First-principles data

HSE06 (partly with r²SCAN force constants) + T-matrix and Boltzmann transport predicts that Ca on Ge's site in zinc-blende GeSi (space group F-43m) (ordered model, charge -2, Ca relaxed off the site, no free-carrier scattering, 1e20 defects/cm³) (remark: the same calculation in r2SCAN missed its lab check on dopants that give free carriers; from a small supercell, whose images affect the defect strongly; the real, disordered material conducts heat much less well) has a lattice thermal conductivity at 200 K of 44.3 W/(m K), a lattice thermal conductivity at 400 K of 26.9 W/(m K) and a lattice thermal conductivity at 600 K of 20.9 W/(m K).

r²SCAN+rVV10//rev-vdW-DF2 predicts that the dissociation step *CHCC → *CHC + *C on the (111) facet of Al$_3$Sc terminated by both Al and Sc (remark: the same calculation in rev-vdW-DF2 missed its lab check; a much lower path may exist) has an activation barrier from the adsorbed reactant of 1.23 eV.

rev-vdW-DF2//r²SCAN+rVV10 gives H2O adsorbed on a full inhibitor layer of bis(dimethylamino)dimethylsilane (bound by SiMe2(NMe2)2 → SiC6H17N2* + ½ H2; 2.0 per nm²) on clean Mo(110) (lateral cell area: 1.54 nm²) (remark: r2SCAN+rVV10 missed its lab check on layers' densities and losses; includes a rearrangement of the surface) a molecular adsorption energy (negative if bound) of -0.22 eV.

r²SCAN+rVV10 predicts that the ligand transfer F* + SiHCl(CH3)2 → Cl* + SiHF(CH3)2, which hands Cl to a top Sn atom (originally bonded to 6 F) on SnF4(001) (1.65 nm² cell) (remark: this method missed its lab check on barriers; a higher saddle may lie on the way) has an activation barrier (from the adsorbed state) of 0.71 eV, a transition-state energy (relative to the separated reactants) of 0.27 eV and a reverse barrier (from the adsorbed products) of 1.50 eV.